Simulation summary

We ran PBE0-D3(BJ)/SMD//B3LYP-D4 on the reaction of NH2OH with Si(GeH3)4 in water to give Si(GeH3)3(ONH2) and GeH4 (undissociated molecules at 1 mol/L in pure water, no explicit solvent) (remark: checked against only a few measurements) and found that its ΔG of reaction (25 °C) is -14.3 kJ/mol.

When Hf(NMe2)4 adsorbed on Ge(100)-(2×1), with one SH and one H on each dimer, and every SH on the same side of the row (coverage 0.78 per nm², intact) is calculated with r2SCAN+rVV10 (remark: not checked against measurements; at best metastable, as a reacted form is lower in r2SCAN+rVV10), the adsorbate binding energy Eb (more negative = stronger binding) is -0.79 eV.

When MgO(111) (hydroxylated, initial bridging OH: 13.1 nm⁻², OH replaced by Br: 1.1 nm⁻²) (0.92 nm² cell) is calculated with r2SCAN+rVV10, the mean net atomic charge (Bader) of added Br with 3 Mg neighbors is -0.85 e and the mean Br-Mg bond length for added Br bonded to 3 Mg is 2.941 Å.

When the ligand transfer F* + Sn(acac)2 → acac* + SnF(acac), which hands acac to a top Sr atom (originally bonded to 7 F) on SrF2 surface with (111) orientation (1.29 nm² cell) is calculated with r2SCAN+rVV10, the zero-point energy correction to the pre-reaction adsorption energy is 0 eV and the ΔZPE of reaction (separated reactants → separated products) is -0.01 eV.

When one In atom on a free-standing octahedral (1T) SnS2 monolayer missing one S atom from its upper face is calculated with r2SCAN+rVV10 (remark: this method missed its lab check), the most favorable site energy measured from bulk indium is -0.01 eV and the energy of the lowest-energy site referenced to the adatom on the pristine sheet is -0.38 eV.

We ran rev-vdW-DF2 on Mo((CH3)3CN)2(N(CH3)2)2* → Mo((CH3)3CN)(N(CH3)2)2* + (CH3)3CN* on Mo(321) at an O precoverage of 7.8 nm⁻² (1.67 nm² cell) and found that its Mo-N separation at the saddle point for the dissociating bond is 3.43 Å, its ν‡ (magnitude of the imaginary frequency, fixed slab) is 129 cm^-1, its net atomic Bader charges summed over the adsorbate in the transition state is -1.12 e and its ΔZPE‡ (forward) is -0.04 eV.

We ran transition-state theory on r2SCAN+rVV10 on an isolated Ni adatom on a 1T-HfSe2 monolayer (remark: this method missed its lab check on barriers) and found that its site-to-site jump frequency per path along the easiest direction at 25 °C is 0.00017 s⁻¹, its site-to-site jump frequency per path along the easiest direction at 100 °C is 0.33 s⁻¹, its site-to-site jump frequency per path along the easiest direction at 250 °C is 1800 s⁻¹ and its site-to-site jump frequency per path along the easiest direction at 400 °C is 210000 s⁻¹.

We ran DFT-HSE06 on Nb on Cd's site in wurtzite CdSe (space group P63mc) and found that its zero-phonon transition energy for electron capture by the q = +2 defect is 0.99 eV, its lattice reorganization energy λ (e⁻ capture, initial q = +2) is 0.30 eV, its mean phonon energy ħω for electron capture at q = +2 is 23 meV, its lower limit on the Huang–Rhys factor for electron capture by a center of charge +2 is 13.0, its classical CC-diagram barrier to nonradiative electron trapping by a defect of charge +2 is 0.39 eV and its PL peak position for radiative electron capture by the +2 charge state is 0.69 eV.

We ran DFT-HSE06 on the Fe_Ti defect in rutile (TiO2) (remark: less sure for a partly filled d or f shell; the host's gap is unsure; this method missed its lab check) and found that its trap level Et − Ev (3+/0) is 0.55 eV, its trap depth Ec − Et (3+/0) is 2.87 eV, its trap level Et − Ev (0/-) is 0.65 eV, its trap depth Ec − Et (0/-) is 2.77 eV, its trap level Et − Ev (-/2-) is 2.60 eV and its trap depth Ec − Et (-/2-) is 0.82 eV.

We ran LC-ωPBE-D3(BJ)/SMD//B3LYP-D4 on the aqueous cleavage of the Si-N bond of Si(NHSiH3)2(NH2)-NH2 (a cluster model of silicon nitride) by HF2⁻ with NH4⁺ (3 further explicit waters, etchant at 1 mol/L, its parts already together, an alternative to the lowest path found, associative path) (remark: this method missed its lab check; ωB97M-V's Si-N barriers are far below those from measured etch rates) and found that its Gibbs energy of activation at 25 °C taken as the largest increase from the reactants or any preceding minimum is 29.9 kJ/mol.

We ran r2SCAN on r2SCAN+rVV10 geometries on a surface N atom (bonded to 2 Si, and to Si of the adsorbate; 0.2 Å below the adsorbate-free surface's top heavy atom) beside intact adsorbed SiH2(NEt2)2 on bare β-Si3N4 (0001) surface (coverage 0.67 per nm²) (remark: the surface is metastable, as it has a lower form; partly dissociated, with a bond stretched by over 18%; at best metastable, as a reacted form is lower) and found that its ground-state partial charge on N from Bader analysis is -2.30 e and its final-state Bader charge of N, including the core-hole charge is -1.72 e.

We ran PBEsol with a finer k-mesh on r2SCAN+rVV10 geometries on an orthorhombic (Pca2_1) HfO2(001) ferroelectric capacitor with Ti-terminated TiN(111) electrodes at zero bias (8 cation planes thick, rock-salt TiN strained to fit the film, abrupt single-domain model, polarization counted from cubic fluorite, polarized from bottom to top, with one O moved from the film's outermost layer into the electrode at the bottom interface, one per 79 Å², neutral cell) (remark: the same calculation in r2SCAN+rVV10 missed its lab check; an electrode reconstructed; the defect may be spread over several sites; includes a slide or shear of the stack) and found that its net energy of relocating that O atom into the electrode is 0.67 eV.

When Zn on Al's site next to Zr on Al's site in wurtzite AlN (space group P63mc) (charge +1, spin 1/2, about Cs symmetry, nucleus: Al with 4 N at 1.87 to 1.90 Å, 1.9 Å from the atom with the most spin) is calculated with r2SCAN on HSE06 geometries, the quadrupole coupling constant CQ(²⁷Al) is 4.25 MHz and the site spin magnetisation (Voronoi-cell integration) is -0.003 electrons.

We ran DFT-r2SCAN on PtAl2 (space group No. 225) (fluorite-type structure, in shear on (111) along [11-2], other stresses relaxed) (remark: past the first instability in r2SCAN) and found that its lowest vibrational frequency of a small supercell strained 17.5% in shear (rigid translations removed, imaginary shown as negative) is -0.69 THz, its lowest vibrational frequency of a small supercell strained 21% in shear (rigid translations removed, imaginary shown as negative) is -1.43 THz and its lowest vibrational frequency of a small supercell strained 31.5% in shear (rigid translations removed, imaginary shown as negative) is -2.03 THz.

When a single Ni adatom on the Ag(110) surface is calculated with r2SCAN+rVV10 (remark: the adatom is metastable, as it's lower once it enters or rearranges the surface), the energy change when the adatom swaps with a surface atom is -0.138 eV.

When a surface Zr atom (bonded to 6 O, and to I of the adsorbate; 1.5 Å below the adsorbate-free surface's top heavy atom; one of 2 alike) beside intact adsorbed HfI4 on (-111)-oriented monoclinic ZrO2 after surface hydroxylation (4.5 × 10¹⁴ OH/cm² in bridging sites) (coverage 0.75 per nm²) is calculated with PBEsol ΔSCF on r2SCAN+rVV10 geometries (remark: its lab check passed, but had no case like this; its calibration, in a metal, may not carry over; a bond of the surface opens; less sure for a transition metal in a compound), the binding energy Eb of the zirconium 3d5/2 level with respect to the vacuum level of the surface without adsorbates (calibrated to one measured line) is 185.85 eV.